Computed values

a 2-atom Ru nanocluster on the hydroxylated α-Al₂O₃(0001) surface carrying 15.3 bridging OH per nm² (unreacted adsorbed state) was studied in HSE06+D3(BJ)//r2SCAN+rVV10 (remark: the same calculation in r2SCAN+rVV10 missed its lab check), where its energy of the heaped or upright form less the flat-lying form equals -0.30 eV.
A Si atom (bonded to N and 3 C) of intact adsorbed SiMe3(NMe2) on bare m-HfO₂(1̄11) surface (areal coverage of 0.76 per square nanometer) was studied in HSE06 ΔSCF on r2SCAN+rVV10 geometries (remark: its lab check passed, but had no case like this), where its E_B(Si 2p3/2) (adsorbate-free surface E_vac = 0, calibrated to one experimental line) equals 106.27 eV.
Within LAK + Landauer transport, the B1-TaN(111)/fcc-Cu(111) interface with N-terminated TaN (bottom-to-top order, 9:13 surface-cell match, maximum strain 1.2%, 14° twist between close-packed rows of successive crystals) (remark: the same calculation in r2SCAN missed its lab check on sharp joins of pure metals; an idealized interface) is found to have an AR of 2.73 fΩ m², an average interface reflection coefficient for electrons coming from the TaN below of 82.9 %, an average electron reflection coefficient, incident from the top Cu of 74.1 % and a Landauer conductance per unit area of 0.2881 ×10¹⁵ S/m².
An O atom (neighbours Zn at 1.99 Å (which has 5 O), Zn at 2.00 Å (4 O), Zn at 2.05 Å (4 O), In at 2.19 Å (5 O); 3.87 Å from the defect) at an O vacancy holding one H (charge 0; as H on metal; the missing O was bonded to 1 In and 3 Ga; nearest metals Ga at 1.7 Å, In at 2.2 Å, Ga at 2.3 Å, Ga at 2.4 Å and Ga at 3.0 Å) in amorphous In-Ga-Zn oxide (In:Ga:Zn = 1:3:2) was studied in HSE06 on r2SCAN geometries (remark: not checked against measurements; a learned potential made the glass; this form is never the stable one in HSE06), where its Fermi contact coupling A_iso of ¹⁷O equals -26.4 MHz, its ¹⁷O hyperfine coupling A_xx (smallest-magnitude principal value) equals -19.1 MHz, its principal ¹⁷O HFCC (middle in magnitude) equals -19.2 MHz and its principal ¹⁷O hyperfine coupling constant of largest magnitude equals -41.0 MHz.
Within harmonic transition-state theory on r2SCAN+rVV10//rev-vdW-DF2, SiHI₂* -> SiI₂* + H* on PtSi(011) with Si termination, in the b < a < c setting (remark: the same calculation in rev-vdW-DF2 missed its lab check on barriers) is found to have a log₁₀ of the forward rate constant k_f (s⁻¹) at 200 °C of 7.2, a log₁₀ of the forward rate constant k_f (s⁻¹) at 300 °C of 8.3, a log₁₀ of the forward rate constant k_f (s⁻¹) at 400 °C of 9.0 and a base-10 logarithm of the per-site reverse rate constant in s⁻¹ at 300 °C and unit coverages of 4.8.
The step edge parallel to [001] between (110) terraces of nickel monoaluminide (NiAl) (Pm3̄m) ((430) vicinal, 14.2 Å terraces, step height 1 layer, no reconstruction, 2nd-lowest-energy edge termination (PBEsol, midpoint μ), min. CN = 8 at Ni, Al deficit 0.5 atoms/period vs bulk + terraces, reported site: Ni with CN = 11 (r_cut = 2.98 Å)) was studied in PBEsol, where its z − z_bulk (z along the outward normal of the vicinal surface) equals 0.00 Å, its average relative bond-length change Δd/d_bulk equals -0.4 % and its occupied d-band center relative to the Fermi level equals -1.93 eV.
A surface Si atom (bonded to 3 Si, and to C of the adsorbate; 1.5 Å below the adsorbate-free surface's top heavy atom) beside reacted InMe3 (split into C2H6FIn (with F from the slab, with no bond to the surface) and CH3 (on Si)) on silicon (100) surface in the 2×1 reconstruction with one fluorine atom bonded to each dimer atom (areal coverage of 0.85 per square nanometer) was studied in r2SCAN on r2SCAN+rVV10 geometries (remark: other products may be lower), where its Bader atomic charge q(Si) in the electronic ground state equals 0.85 e and its final-state partial charge on Si from Bader analysis, including the charge of the core hole equals -0.68 e.
Within transition-state theory on CCSD(T)//PBE0-D3(BJ), the gas-phase reaction Ge(vinyl)4 → GeH(vinyl)3 + C2H2 (remark: not checked against measurements; a lower saddle may have been missed) is found to have a log10 of the high-pressure-limit rate constant in s⁻¹ at 200 °C of -27.8, a log10 of the high-pressure-limit rate constant in s⁻¹ at 300 °C of -20.6 and a log10 of the high-pressure-limit rate constant in s⁻¹ at 400 °C of -15.5.
Pt substituting for one Si atom at a depth of 0.6 Å in Co/Si-terminated CoSi(100) was studied in BEEF-vdW on rescaled rev-vdW-DF2 geometries (remark: the same calculation in rev-vdW-DF2 missed its lab check on pure metals; the clean slab may be magnetic), where its substitution energy of Pt for Si relative to bulk Pt and bulk Si equals 1.48 eV.
Within a collision-limit estimate on PBE0-D3(BJ), the gas-phase reaction BiMe2(iPr) → BiMe2 + iPr (remark: not checked against measurements) is found to have a log10 of the upper limit to the high-pressure-limit rate constant (s⁻¹) at 200 °C of -0.3, a log10 of the upper limit to the high-pressure-limit rate constant (s⁻¹) at 300 °C of 3.2 and a log10 of the upper limit to the high-pressure-limit rate constant (s⁻¹) at 400 °C of 5.6.
adsorbed CH₃C(CH₂)(CH₃)NH₂ on Rh(111) was studied in rev-vdW-DF2 (remark: this method missed its lab check), where its E_form (ref. CH₄(g), NH₃(g), H₂(g)) equals 1.66 eV.
Within harmonic transition-state theory on RPBE//rev-vdW-DF2, the reaction Mo(NH3)F6* → Mo(NH3)F5* + F* on Mo/N-terminated β-Mo2N(001) (remark: the program warned about an electronic state) is found to have a log₁₀ of the forward rate constant k_f (s⁻¹) at 200 °C of 12.6, a log₁₀ of the forward rate constant k_f (s⁻¹) at 300 °C of 12.7, a log₁₀ of the forward rate constant k_f (s⁻¹) at 400 °C of 12.8 and a base-10 logarithm of the per-site reverse rate constant in s⁻¹ at 300 °C and unit coverages of 11.3.
Mg on C's site in 3C-SiC (F-43m) (charge +4, Mg relaxed off the site, like an interstitial beside a vacancy, no free-carrier scattering, 1e20 defects/cm³) was studied in r2SCAN + T-matrix and Boltzmann transport (remark: this method missed its lab check on dopants that give free carriers; the defect's scattering is probably a little low; may not be converged in the phonon mesh), where its κ_lat(200 K) equals 253 W/m·K, its κ_lat(400 K) equals 148 W/m·K and its κ_lat(600 K) equals 109 W/m·K.
two H trapped at one O vacancy in amorphous In–Ga–O with an In:Ga cation ratio of 1:2 (site-averaged) was studied in r2SCAN (remark: a learned potential made the glass; not checked against measurements; the RPA puts such levels lower in energy), where its transition level (2+/0) below E_c equals -0.57 eV and its E_C − ε(+2/0) after any downhill hop in each charge state equals -0.51 eV.
The Pd interstitial in beta-gallium(III) oxide (C2/m) was studied in r2SCAN, where its Bader charge on Pd for defect charge state q = +4 equals 1.55 e, its Bader charge on Pd for defect charge state q = +2 equals 0.77 e, its Bader charge on Pd for defect charge state q = +1 equals 0.43 e and its Bader charge on Pd for defect charge state q = 0 equals 0.00 e.
a single W adatom on Mo(110) with Al in a quarter of its top layer was studied in transition-state theory on PBEsol with r2SCAN+rVV10's prefactor (remark: not checked against measurements; the added element's arrangement is assumed), where its hop frequency per pathway in the easiest direction at 25 °C equals 2e-16 s⁻¹, its hop frequency per pathway in the easiest direction at 100 °C equals 8.4e-11 s⁻¹, its hop frequency per pathway in the easiest direction at 250 °C equals 0.00021 s⁻¹ and its hop frequency per pathway in the easiest direction at 400 °C equals 0.75 s⁻¹.
Within scalar-relativistic r2SCAN, an isolated neutral Be–Ba atom pair (ΔE = E_pair − ΣE_atom, lowest electronic state identified) (remark: not checked against measurements) is found to have a two-body interaction energy at 0.9 Å separation of 84.34 eV, a two-body interaction energy at 1 Å separation of 58.47 eV, a two-body interaction energy at 1.1 Å separation of 40.55 eV, a two-body interaction energy at 1.2 Å separation of 27.97 eV, a two-body interaction energy at 1.3 Å separation of 19.25 eV and a two-body interaction energy at 1.4 Å separation of 13.31 eV.
Within PBEsol on HSE06 geometries, the model's 3 In atoms bonded to three O and two As in the InAs in a stack of Al₂O₃ on InAs(001) with In termination (remark: atoms' shifts narrowly missed their lab check; one small model of the interface) is found to have a mean initial-state In 3d binding energy shift relative to the average in the InAs interior of -0.25 eV, a min. initial-state In 3d CLS (vs. InAs interior average) of -0.45 eV and a maximum initial-state chemical shift of the In 3d binding energy from its average inside the InAs of -0.13 eV.
An In atom (bonded to 6 O at 2.10 to 2.26 Å) in amorphous multicomponent oxide with In, Ga and Zn cations in a mole ratio of 4:1:1 (sample 2, generated by quenching, no defect introduced) was studied in r2SCAN (remark: such values missed their lab check, which had only other elements; a learned potential made the glass), where its ¹¹⁵In C_Q equals 138 MHz and its quadrupole asymmetry parameter η equals 0.65.
Within r2SCAN+rVV10, wurtzite Al0.75Sc0.25N with Y on 16.7% of the cation sites ((0001) film at +1% biaxial strain, one quasi-random Al28Sc12Y8N48 cell) (remark: not checked against measurements) is found to have a static relative permittivity ε_r normal to c at constant strain of 10.47 and a κ_33 (static, fixed strain) of 15.13.
N on O's site in amorphous InGaZnO4 (at an O site originally bonded to Zn at 1.91 Å, In at 2.09 Å, In at 2.18 Å, In at 2.27 Å, Fermi level at the conduction band minimum, against ½N2 and ½O2) was studied in DD-PBE0 (remark: a learned potential made the glass; not checked against measurements, and a related check on crystals missed; one site in one model), where its formation energy at charge +1 equals 7.07 eV and its formation energy at charge -1 equals 3.26 eV.
Substitutional Hf on the Mg site in periclase (magnesium oxide) was studied in HSE06 (remark: a further charge may be stable), where its highest stable charge state equals 2 e and its lowest charge state that is stable equals 0.00 e.
The reaction Si-N + NH3 → Si-NH2 + H-N of one molecule with one Si-N bond in Si₅₂N₅₆H₁₆ supercell representing Si-rich amorphous SiN:H with 13 at% H (in the reaction product formed at one typical 1.75 Å bond, where the attacked Si had 4 N ligands and the departing N bound 3 Si at 118° and 127° to that bond) was studied in r2SCAN+rVV10 (remark: the glass is a bond-switching model; the attacked bond doesn't fully break), where its Bader charge on the attacked Si atom equals 3.10 e, its net Bader charge on the departing N equals -2.00 e, its net Bader charge on the reacting molecule's N equals -1.57 e and its Bader effective charge of the H atom that undergoes transfer equals 0.43 e.
silica (SiO₂) (P3₁21) (low-quartz structure, uniaxial strain ⊥ (0001), laterally clamped) was studied in RPBE, where its Cauchy stress at 12% tensile strain equals 19.5 GPa, its Cauchy stress at 15% tensile strain equals 24.4 GPa, its Cauchy stress at 18% tensile strain equals 29.1 GPa, its Cauchy stress at 21% tensile strain equals 33.6 GPa, its Cauchy stress at 24% tensile strain equals 37.7 GPa and its Cauchy stress at 27% tensile strain equals 41.4 GPa.
Within PBEsol (partly with r2SCAN force constants) + T-matrix and Boltzmann transport, the H interstitial in zinc-blende indium phosphide (F4̄3m) (defects of charge +1 at 1 × 10²⁰ cm⁻³, no scattering by free electrons or holes) (remark: the same calculation in r2SCAN missed its lab check on dopants that give free carriers; the defect's scattering is probably a little low; rough, as an atom is too loosely held to be harmonic) is found to have a relative decrease in lattice thermal conductivity κ_L at 300 K of 67 % and an added lattice thermal resistivity Δ(1/κ_L) at 300 K of 39 m K/kW.
P42/nmc ZrO₂ containing 12.5 cation% La, 6.25 cation% Si and compensating vacancies on 3.12% of O sites (no applied stress, one SQS realization with cell contents Zr₂₆La₄Si₂O₆₂) was studied in PBEsol (remark: not checked against measurements; the tetragonal cell is distorted, and is tetragonal only on average), where its orientationally averaged ε_∞ equals 5.24.
Within r2SCAN+rVV10, the reaction F* + HfCl4 → Cl* + HfFCl3 on amorphous Si3N4 with 4.3 F and 4.3 NH per nm² (1.16 nm² cell) (remark: this method missed its lab check on barriers; its edge-sharing tetrahedra may be unusually reactive; one patch of a glass that a learned potential made; the slab has a lower form) is found to have an E_TS − E_IS, with the adsorbed state as initial state (IS) of 1.13 eV and an E_TS − E(separated reactants) of 0.16 eV.
The 84 O atoms in amorphous Ga-Zn oxide (Ga:Zn = 1:2) (defect-free, quenched sample 1) was studied in r2SCAN (remark: not checked against measurements; a learned potential made the glass), where its site-averaged O 1s binding energy shift ΔE_B without final-state effects for the 14 atoms with a first coordination shell of 2 Ga and 1 Zn, relative to the overall O average equals 0.13 eV, its site-averaged O 1s binding energy shift ΔE_B without final-state effects for the 8 atoms with a first coordination shell of 2 Ga and 2 Zn, relative to the overall O average equals 0.24 eV, its mean initial-state ΔE_B(O 1s) for the 4 sites with O–Ga coordination number 3 (zero at the mean of all O sites) equals 0.27 eV, its site-averaged O 1s binding energy shift ΔE_B without final-state effects for the 19 atoms with a first coordination shell of 1 Ga and 2 Zn, relative to the overall O average equals -0.36 eV, its site-averaged O 1s binding energy shift ΔE_B without final-state effects for the 24 atoms with a first coordination shell of 1 Ga and 3 Zn, relative to the overall O average equals 0.20 eV and its mean initial-state ΔE_B(O 1s) for the 3 sites with O–Zn coordination number 3 (zero at the mean of all O sites) equals -0.69 eV.
The reaction H* + H* → H2(g) (recombinative desorption) at neighbouring atoms of two dimers in one row (Si-H and Si-H) on otherwise uncovered Si(001)-2×1 surface, one Sn atom buried just below the reacting site (lateral cell area of 2.36 nm²) was studied in transition-state theory on RPBE//r2SCAN+rVV10 (remark: r2SCAN+rVV10 missed its lab check on barriers), where its base-10 logarithm of the barrier-crossing rate constant in s⁻¹ at 400 °C equals 1.7, its base-10 logarithm of the barrier-crossing rate constant in s⁻¹ at 600 °C equals 4.4, its base-10 logarithm of the barrier-crossing rate constant in s⁻¹ at 800 °C equals 6.1 and its base-10 logarithm of the barrier-crossing rate constant in s⁻¹ at 1000 °C equals 7.3.
Within PBEsol on rescaled r2SCAN geometries, one additional H atom incorporated in an amorphous TaN matrix (one simulated sample, most stable site, local environment of Ta at 1.90, 1.94 and 1.98 Å, neglecting zero-point motion) (remark: not checked against measurements; a learned potential made the glass) is found to have an energy of solution per solute atom at the most favorable site with respect to gas-phase H₂ of -0.43 eV.
Within ωB97M-V/SMD//B3LYP-D4, aqueous-phase scission of the silicon–nitrogen bond in Si(NH₂)₃-N(CH₃)SiH₃ (a molecular model for SiCN) by the HF₂⁻ ion (3 additional explicit water molecules, 1 M etchant, associative mechanism) (remark: this method missed its lab check) is found to have an electronic energy change from the isolated reactants to intermediate 3 (adduct) of -76.5 kJ/mol, an electronic energy of TS4 (Si–N bond cleavage) relative to the separated reactants of -67.4 kJ/mol and a ΔE_elec of the product complex vs. separated reactants of -93.0 kJ/mol.
Within r2SCAN on r2SCAN+rVV10 geometries, an In atom (bonded to 6 O) of gaseous tris(acetylacetonato)indium (In(acac)3) (isolated molecule) is found to have a Bader atomic charge q(In) in the electronic ground state of 2.06 e and a final-state partial charge on In from Bader analysis, including the charge of the core hole of 2.54 e.